DFT results

According to PBEsol on r2SCAN geometries, dissolved Pt in V2N (P-31m) (rich limits set by the pure elements or spontaneous vacancies, ignoring other compounds) (remark: the same calculation in r2SCAN missed its lab check) has an equilibrium activation energy for diffusion by the V vacancy mechanism, relative to its most stable site (V-rich limit) of 5.25 eV and an equilibrium activation energy for diffusion by the V vacancy mechanism, relative to its most stable site (N-rich limit) of 3.56 eV. At the HISS level, Hg at the Ti position in rutile TiO2 (P4_2/mnm, No. 136) (M_tot = 0 μ_B at q = 0, M_tot = 1 μ_B at q = -1, metastable state at q = 0) (remark: one charge is never the lowest (negative U); depends on the cell's size; such values missed their lab check) shows a free-to-bound emission linewidth at 0 K (electron capture in charge state 0) of 0.68 eV. According to r2SCAN, a free-standing 0.99 nm diameter [010] nanowire of PdSi (Pnma) (18 atoms per repeat, as Pd9Si9) (remark: this method missed its lab check on elements' work functions) has an electron work function of 4.62 eV. At the r2SCAN+rVV10 level, Sn_4 on clean TaC(100) (lowest total energy among the structures sampled, no cluster-surface reaction) (remark: this method missed its lab check) shows an E_b/n relative to isolated adatoms (positive = attractive) of 0.00 eV, an E_(N−1) + E_1 − E_N (adsorbed clusters and isolated adatom) of -0.08 eV, an E_b = (E_slab + n E_atom − E_cluster/slab)/n of 3.69 eV and an energy required to break up into separate 2- and 2-atom clusters on the surface of -0.17 eV. At the HSE06 ΔSCF on r2SCAN geometries level, Al on La's site next to Zr on La's site in hexagonal La2O3 (P-3m1) (charge +1, atom: Al with 4 O at 1.77 to 1.81 Å, part of the defect) (remark: such values missed their lab check, which had only other elements) shows an Al 2p core-level shift with respect to Al_La in the 0 charge state of 0.03 eV. According to HSE06 (relaxed in HSE06), O at an interstitial site in amorphous In-Ga-Zn oxide (In:Ga:Zn = 1:3:6 at. ratio) (site in which it sits as a peroxide ion with charge 0, the two O atoms having Zn neighbours at 1.92, 1.95, 2.24 Å and at 1.98, 2.10 Å respectively, Fermi level at E_CBM, μ_O = ½E_tot(O2)) (remark: a learned potential made the glass; not checked against measurements, and a related check on crystals missed; one site in one model; includes a lasting rearrangement of the glass) has a formation energy of the defect in the -1 charge state of -0.35 eV and a formation energy of the defect in the -2 charge state of -1.71 eV. According to rev-vdW-DF2, the band of the scissor of CH2 bonded to C and N (mixed with the antisymmetric deformation of CH3 bonded to N; antisymmetric deformation of CH3 bonded to C; one mode per cell) at the reacting site after the step N-Hf(NH2)(NEtMe)2* + NH3 → N-Hf(NH2)2(NEtMe)* + HNEtMe (earlier: Hf(NEtMe)4 binds at N-H and loses NEtMe as HNEtMe, then NH3 replaces the grafted group's NEtMe with NH2, releasing HNEtMe) on β-Si3N4(0001) surface terminated with 6.0 NH2 and 6.0 NH per nm² (cell area 1.5 nm²) (remark: such values missed their lab check in r2SCAN+rVV10; the product may have lower forms) has a harmonic vibrational frequency of 1438 1/cm. At the PBEsol level, randomly placed Pt atoms on Ru sites in RuAl (Pm-3m) (2.8 per 100 lattice sites, or 6% of the Ru sites) shows an RMS atomic displacement from lattice sites of 0.03 Å and a max. principal strain vs. ideal crystal of equal volume, any cell, ±2 % points of 0.1 %. At the r2SCAN level, B at the Mg position complexed with Ti at the Mg position in MgO (charge -1, Cs symmetry, atom: the defect's B, with 1 O, 1 Ti and 2 Mg as neighbours) shows a highest local vibrational mode (LVM) frequency with only this atom allowed to move of 803 1/cm, a single-atom vibrational frequency along the axis of intermediate stiffness with all other atoms frozen of 480 1/cm and an Einstein wavenumber along the softest principal axis (all other atoms fixed) of 399 1/cm. At the r2SCAN+rVV10 level, tetragonal (P4mm) BaTiO3(001) sandwiched between short-circuited Pt(001) electrodes (17 cation planes (TiO2 termination), fcc Pt in-plane strained to match the film, abrupt single-domain, top-side terminal cations entirely replaced by Al, P away from the bottom interface, planes counted from that bottom interface) (remark: not checked against measurements) shows a DOS at the Fermi level in cation layer 1 of 0.12 per eV per cation, a DOS at the Fermi level in cation layer 2 of 0.0081 per eV per cation, a DOS at the Fermi level in cation layer 3 of 0.011 per eV per cation, a DOS at the Fermi level in cation layer 4 of 0.00024 per eV per cation, a DOS at the Fermi level in cation layer 5 of 0.0011 per eV per cation and a DOS at the Fermi level in cation layer 6 of 1.6e-05 per eV per cation. According to PBEsol on HSE06 geometries, Ca on Ga's site next to Mn on Ga's site in wurtzite GaN (P63mc) (charge 0, spin 3/2, about Cs symmetry, nucleus: Ga with 4 N at 1.93 to 1.95 Å, 3.23 Å from the atom with the most spin, mean of 2 alike) has a net unpaired spin inside the atomic Voronoi polyhedron of 0.017 electrons. At the ωB97M-V/SMD//B3LYP-D4 with no outer waters level, [Hf(HPO4)2(OH)(H2O)2]⁻(aq) (pentagonal bipyramidal, singlet, ligand bound by 4 phosphoryl O, protonated at phosphoryl O ×2; ligand, in any protonation state: phosphate) shows an energy of the highest occupied molecular orbital of -10.459 eV, a LUMO eigenvalue (state may have diffuse character) of 0.619 eV, an implicit solvation energy of -442.2 kJ mol⁻¹ and a dipole moment relative to the centre of mass of 16.65 D.